## B4 Pu1 Re1 (Pbam)
DFT (r2SCAN) results
largest spin moment within a sphere: 4.30 μB
best other order less best altermagnet: -94 meV per magnetic atom

## Sc6PTe5 (C2/m)
DFT (r2SCAN) results
log moment slope with log volume: 6.35
hydrostatic bulk modulus: 63.8 GPa

## Ni8AlSi2 (Immm)
DFT (r2SCAN) results
volume: 11.0 Å³/atom

## Co1 Ge2 La6 S14 (P3)
DFT (r2SCAN) results
other spins edge below the valence band top: 0.03 eV
other spins edge above the conduction band bottom: 0.81 eV

## sodium tetratellurite (P-1)
DFT (r2SCAN) results
electron effective mass: 1.40 m_e

## SrCu11 (I41/amd)
DFT (r2SCAN) results
reflectance (450 nm): 56 %
reflectance (550 nm): 62 %
reflectance (633 nm): 68 %
reflectance (650 nm): 71 %

## Hf1 Nb2 Si2 (P4/mbm)
DFT (r2SCAN) results
reflectance (450 nm): 47 %
reflectance (550 nm): 52 %
reflectance (633 nm): 53 %
reflectance (650 nm): 53 %

## RhAgZn4 (C2/m)
DFT (r2SCAN) results
unscreened plasma energy of free electrons: 6.65 eV
least unscreened plasma energy over polarisations: 5.95 eV
lowest plasmon: 11.94 eV
plasmonic quality −ε1/ε2 at 633 nm: 0.52
sunlight absorbed by an opaque piece: 33 %
daylight through a 10 nm film: 32 %